orthorhombic Hg2ZnRb3Cs3Te3 (Imm2) by AK13 (remark: doubtful) => harmonic mean of the directional hole effective masses 1.563 m_e
tetragonal Pt4Cu (I4/m) by MEAM (force field) => lowest Γ-point phonon frequency excluding acoustic modes (imaginary reported as negative) 101.0 1/cm
orthorhombic Sn2Cu2Ni3Co (Fmmm), at 3 GPa by DFT (r2SCAN) => electronic DOS in a window of about ±0.2 eV centered on the Fermi energy 0.410 states/eV per atom
NaLi2Fe3O6 (C2/m) by DFT-PBEsol => electronic DOS in a window of about ±0.4 eV centered on the Fermi energy 0.550 states/eV per atom, DOS spin polarization near EF -64.52 %, largest single-site spin moment (m_max) 2.615 μB
MgZn7S5Se3 (P3m1) by PET-OMat-S+D3(BJ) (machine-learned potential) => cell volume per atom 21.0 Å³/atom
cubic SnPd2Mg (Fm-3m) by BEEF-vdW (remark: without LO-TO splitting) => highest-frequency Γ mode without LO–TO splitting 227 1/cm
orthorhombic Sn2Cs2Br5I (Amm2) by WC (remark: doubtful: it includes the strain energy of another functional's geometry) => ΔHf -1.30 eV per atom
2H-CuAlO2 (P63/mmc), -3% uniaxial strain along [1-100] by DFT (r2SCAN) => average Poisson strain 0.542 %
Fe5Ga (Cmmm), +1.6% biaxial strain in the (001) plane by hybrid DFT (HSE06) => electronic DOS in a window of about ±0.2 eV centered on the Fermi energy 0.284 states/eV per atom, DOS spin polarization near EF -25.82 %, largest single-site spin moment (m_max) 3.086 μB, strain energy 3.342 meV per atom, average of the two in-plane principal stresses (tension taken as positive) 2.581 GPa
tetragonal Lu2Ba2O5 (P4/mmm), at 8 GPa by DFT-PBEsol => cell volume per atom 15.7 Å³/atom
rhombohedral ordered SrSe0.5Te0.5 (R-3m) by MACE-MPA-0+D3(BJ) (machine-learned potential) => cell volume per atom 33.0 Å³/atom
hexagonal In2CuIrMg4 (P-6m2) by MACE-MPA-0 (machine-learned potential) => G_VRH 27.05 GPa, Hill-averaged Young's modulus 71.43 GPa, C11 111.1 GPa, C12 75.82 GPa, C13 25.42 GPa, C33 125.2 GPa